DFT results

V_Ga + 3H complex near the amorphous Al$_{2}$O$_{3}$/amorphous InGaZnO$_{4}$ interface, in the amorphous InGaZnO$_{4}$, 2.2 Å away from interface 1 by r²SCAN (remark: one site in one model; one charge is only metastable; the glass itself may hold the carrier; includes a wider rearrangement of the stack; an unsure charge correction; the same calculation in HSE06 missed its lab check) → thermodynamic transition level ε(+4/+3) relative to the valence band maximum of amorphous InGaZnO$_{4}$ -0.07 eV
missing O atom with N added, near the boundary of amorphous SiO$_{2}$ on amorphous InGaZnO$_{4}$ (model 2), in the amorphous InGaZnO$_{4}$, 2.3 Å away from interface 1 by r²SCAN (remark: one site in one model; a metastable level in HSE06; the glass itself may hold the carrier; the defect moves or rebonds away from this site; a nearby site is lower; a lower state of another sort isn't counted; includes a wider rearrangement of the stack; an unsure charge correction; the same calculation in HSE06 missed its lab check) → thermodynamic transition level ε(+5/+4) relative to the valence band maximum of amorphous InGaZnO$_{4}$ 1.46 eV